First-principles data

With r2SCAN shifted to the HSE06 gap, we obtain for Ca6 H2 I1 N3 in P-3m1, #164 a refractive index perpendicular to the c axis at 589 nm of 2.29 and a refractive index along the c axis at 589 nm of 2.39.

With r2SCAN+U shifted to the HSE06 gap, we obtain for Mo1 Na4 O8 Sc3 in R-3m, #166 a refractive index perpendicular to the c axis at 589 nm of 2.08 and a refractive index along the c axis at 589 nm of 1.92.

With r2SCAN shifted to the HSE06 gap, we obtain for Ba3 O9 Pb2 Th1 in P-3m1, #164 a refractive index perpendicular to the c axis at 589 nm of 2.27 and a refractive index along the c axis at 589 nm of 2.24.

Calculations on MnCrGeO6 in P42nm with r2SCAN+U shifted to the HSE06 gap yield a refractive index perpendicular to the c axis at 589 nm of 2.90 and a refractive index along the c axis at 589 nm of 3.02.

Calculations on Co1 Ni2 O8 V2 in Cmce, #64 with r2SCAN+U shifted to the HSE06 gap yield a RI at 589 nm (along a) of 2.38, a refractive index for 589 nm light polarised parallel to the b-axis of 2.34 and a refractive index along the c axis at 589 nm of 2.37.

Calculations on Rb2DyBiSe4 in P2/m with r2SCAN+rVV10 shifted to the HSE06 gap yield a refractive index at 589 nm nearly normal to the ab plane of 2.63, a refractive index n at 5° from [100] (λ = 589 nm) of 2.96 and a refractive index for 589 nm light polarised parallel to the b-axis of 2.97.

With r2SCAN+U shifted to the HSE06 gap, we obtain for Ca2CoScO6 in P21/c a principal refractive index at 589 nm (axis inclined 23° to c) of 3.76, a refractive index at 589 nm in a direction 15° from the b axis of 3.89 and a refractive index n at 58° from [100] (λ = 589 nm) of 3.95.

Calculations on As2 Br2 Hg3 in P-1, #2 with r2SCAN+rVV10 shifted to the HSE06 gap yield a principal refractive index at 589 nm (axis inclined 43° to c) of 3.03, a refractive index n at 61° from [100] (λ = 589 nm) of 3.56 and a refractive index at 589 nm in a direction 34° from the b axis of 3.76.

Calculations on TlUWO6 in Imma with r2SCAN+U shifted to the HSE06 gap yield a RI at 589 nm (along a) of 2.22, a refractive index for 589 nm light polarised parallel to the b-axis of 2.23 and a refractive index along the c axis at 589 nm of 2.25.

With r2SCAN+U+rVV10 shifted to the HSE06 gap, we obtain for C14H28CoN2O12 in P-1, #2 a refractive index n at 15° from [100] (λ = 589 nm) of 1.51, a refractive index at 589 nm in a direction 36° from the b axis of 1.73 and a principal refractive index at 589 nm (axis inclined 44° to c) of 1.90.

Calculations on ReF5 in C2/c with r2SCAN+rVV10 shifted to the HSE06 gap yield a refractive index for 589 nm light polarised parallel to the b-axis of 1.75, a refractive index along the c axis at 589 nm of 1.77 and a n(589 nm) for E ⊥ bc of 1.79.

Calculations on RbClO4 in Pnma with r2SCAN shifted to the HSE06 gap yield a RI at 589 nm (along a) of 1.56, a refractive index for 589 nm light polarised parallel to the b-axis of 1.55 and a refractive index along the c axis at 589 nm of 1.55. Experiment gives it a refractive index of 1.4701 (at 589 nm).

Calculations on Ag2Ni3(HPO4)(PO4)2 in Ima2 with r2SCAN+U shifted to the HSE06 gap yield a RI at 589 nm (along a) of 1.84, a refractive index for 589 nm light polarised parallel to the b-axis of 1.82 and a refractive index along the c axis at 589 nm of 1.80.

With r2SCAN+U+rVV10 shifted to the HSE06 gap, we obtain for HgMoCl6 in P-1 a refractive index at 589 nm in a direction 26° from the b axis of 2.10, a principal refractive index at 589 nm (axis inclined 41° to c) of 2.45 and a refractive index n at 34° from [100] (λ = 589 nm) of 2.61.

Calculations on C34H26 in P-1, #2 with r2SCAN+rVV10 shifted to the HSE06 gap yield a principal refractive index at 589 nm (axis inclined 52° to c) of 1.71, a refractive index n at 37° from [100] (λ = 589 nm) of 1.96 and a refractive index at 589 nm in a direction 29° from the b axis of 2.33.

Calculations on Ca3 I2 N2 Sr1 in P3m1, #156 with r2SCAN shifted to the HSE06 gap yield a refractive index perpendicular to the c axis at 589 nm of 2.32 and a refractive index along the c axis at 589 nm of 2.39.

With r2SCAN shifted to the HSE06 gap, we obtain for P4 Zn1 in P21/c, #14 a refractive index n at 44° from [100] (λ = 589 nm) of 3.79, a refractive index for 589 nm light polarised parallel to the b-axis of 4.04 and a principal refractive index at 589 nm (axis inclined 34° to c) of 4.14.

With r2SCAN shifted to the HSE06 gap+SOC, we obtain for H2 I1 Li1 Se1 in Pmma, #51 a RI at 589 nm (along a) of 1.86, a refractive index for 589 nm light polarised parallel to the b-axis of 2.01 and a refractive index along the c axis at 589 nm of 2.14.

With r2SCAN+U+rVV10 shifted to the HSE06 gap, we obtain for H12 N6 Ni1 O4 in C2/m, #12 a refractive index for 589 nm light polarised parallel to the b-axis of 1.52, a RI at 589 nm (along a) of 1.63 and a refractive index at 589 nm normal to the ab plane of 1.80. In the lab, H12 N6 Ni1 O4 (phase not stated) shows a refractive index of 1.491 (least principal value).

Calculations on EuGa3(BO3)4 in C2 with r2SCAN shifted to the HSE06 gap yield a principal refractive index at 589 nm (axis inclined 49° to c) of 1.76, a refractive index for 589 nm light polarised parallel to the b-axis of 1.89 and a refractive index n at 25° from [100] (λ = 589 nm) of 1.91.

With r2SCAN+U shifted to the HSE06 gap, we obtain for Fe3Cr2Sb(PO4)6 in P1 a refractive index at 589 nm in a direction 50° from the b axis of 1.44, a principal refractive index at 589 nm (axis inclined 31° to c) of 1.71 and a refractive index at 589 nm in a direction 55° from the b axis of 1.76.

With r2SCAN shifted to the HSE06 gap, we obtain for BaCu2CrS4 in I222 a RI at 589 nm (along a) of 3.35, a refractive index for 589 nm light polarised parallel to the b-axis of 2.22 and a refractive index along the c axis at 589 nm of 2.87.

With r2SCAN+rVV10 shifted to the HSE06 gap, we obtain for PbGeI4 in C2/m a n(589 nm) for E ⊥ bc of 2.76, a refractive index for 589 nm light polarised parallel to the b-axis of 2.87 and a refractive index along the c axis at 589 nm of 2.89.

Calculations on C10H18Cu2N4O10 in P-1 with r2SCAN+rVV10 shifted to the HSE06 gap yield a refractive index at 589 nm in a direction 28° from the b axis of 1.57, a principal refractive index at 589 nm (axis inclined 30° to c) of 1.76 and a refractive index n at 48° from [100] (λ = 589 nm) of 1.80.